First-principles data

Within r²SCAN, ScZrTaO6 (P42nm) is found to have a volume of 12.2 Å³/atom.
NiPtSi₂ (Pmn2₁, no. 31) was studied in BEEF-vdW, where its volume equals 14.0 Å³/atom.
Within HSEsol+SOC, ordered Ta₀.₅Nb₀.₅B₂ (Immm, no. 71) (remark: doubtful: it includes the strain energy of another functional's geometry) is found to have an energy relative to the P6/mmm order of -1.157 meV/atom.
KScTe2 (R-3m) was studied in r²SCAN, where its elastic Debye temperature equals 227.1 K.